Crystal & Space group & Theory & Bulk modulus [GPa] & expt. \\
\hline
B2 nickel titanium & Pm$\bar{3}$m, No. 221 & AM05 & 176 & bulk modulus 140 GPa (B2) \\